Calculated properties

[rVV10] In3Ge2 [R-3m]: ρ = 6.458 g/cm^3, mean NN distance = 3.191 Å, a = 3.313 Å, c lattice constant = 39.74 Å, mean In-site bond distance (CN = 12) = 3.314 Å
[DFT-PBEsol] tetragonal strontium zirconium oxide: ρ = 5.481 g/cm^3, mean NN distance = 2.187 Å, a = 5.744 Å, c lattice constant = 8.332 Å, mean Zr-site bond distance (CN = 6) = 2.087 Å [lab value: density 5.3 g/cm³ (tetragonal perovskite, 1173 K, theoretical density), a = 5.85, c = 8.295 Å (tetragonal, high-temperature form, above 900 C)]
[DFT (LDA)] GeSb2Se2Te2 [I-4m2]: ρ = 6.468 g/cm^3, mean NN distance = 2.818 Å, a = 5.816 Å, c lattice constant = 11.07 Å, mean Sb-site bond distance (CN = 6) = 2.916 Å
[DFT (LDA)] CsPbBr3 [Amm2]: ρ = 5.178 g/cm^3, mean NN distance = 3.055 Å, a = 5.910 Å, b lattice parameter = 11.22 Å, c lattice constant = 11.22 Å, minimum pair distance r_min around Pb sites = 2.919 Å [lab value: CsPbBr3 (orthorhombic, Pnma): density 4.86 g/cm³]
[DFT-PBEsol] Au [Fm-3m]: ρ = 19.29 g/cm^3, mean NN distance = 2.883 Å, a = 4.078 Å, mean Au-site bond distance (CN = 12) = 2.883 Å [lab value: density 19281 kg/m³ (hard drawn), a = 4.08 Å (fcc)]
[DFT-PBE] RuBC [P-6m2]: ρ = 7.612 g/cm^3, mean NN distance = 1.924 Å, a = 2.731 Å, c lattice constant = 4.183 Å, mean Ru-site bond distance (CN = 18) = 2.657 Å
[DFT-PBE] Hf2NbCr2C5 [R3m], opposite spins on successive (10-10) layers: ρ = 9.535 g/cm^3, mean NN distance = 2.175 Å
[DFT-PBE] ScGaN2 [R-3m]: ρ = 5.586 g/cm^3, mean NN distance = 2.186 Å, a = 3.138 Å, c lattice constant = 14.93 Å, mean Ga-site bond distance (CN = 6) = 2.174 Å
[DFT-PBE] Pb2SnTiO6 [P4/mmm] (remark: doubtful): ρ = 8.506 g/cm^3, mean Sn-site bond distance (CN = 6) = 2.053 Å
[DFT-PBEsol] KAlHf2O6 [P4/mmm]: ρ = 6.624 g/cm^3, mean NN distance = 2.149 Å, a = 4.024 Å, c lattice constant = 8.034 Å, mean Al-site bond distance (CN = 12) = 2.662 Å
[DFT-PBE] 2H-zinc(II) sulfide: ρ = 3.999 g/cm^3, mean NN distance = 2.359 Å, a = 3.848 Å, c lattice constant = 6.311 Å, mean S-site bond distance (CN = 4) = 2.360 Å [lab value: density 4.09 g/cm³ (wurtzite 2H, X-ray density), a = 3.811, c = 6.234 Å (wurtzite, artificial material, X-ray diffraction)]
[DFT-r2SCAN] B2 LaMg [Pm-3m]: ρ = 4.320 g/cm^3, mean NN distance = 3.441 Å, a = 3.973 Å, mean Mg-site bond distance (CN = 8) = 3.441 Å [lab value: a = 3.965 Å (CsCl type, 298 K)]
[DFT-PBE] BAlPSb [Pmm2]: ρ = 4.091 g/cm^3, mean NN distance = 2.197 Å, a = 3.493 Å, b lattice parameter = 3.877 Å, c lattice constant = 5.710 Å, mean B-site bond distance (CN = 4) = 2.189 Å
[PBE+D3(BJ)] PVSe2Te2 [P2/m]: ρ = 6.116 g/cm^3, mean NN distance = 2.545 Å, a = 5.937 Å, b lattice parameter = 3.433 Å, c lattice constant = 6.602 Å, conventional unit cell angle β = 92.57 °
[DFT-PBE] TlMgLaMoO6 [F-43m]: ρ = 7.224 g/cm^3, mean NN distance = 2.126 Å, a = 8.013 Å, mean Tl-site bond distance (CN = 12) = 2.834 Å
[DFT-PBEsol] GeSi5 [P3m1]: ρ = 2.883 g/cm^3, mean NN distance = 2.358 Å, a = 3.868 Å, c lattice constant = 9.471 Å, mean Ge-site bond distance (CN = 4) = 2.385 Å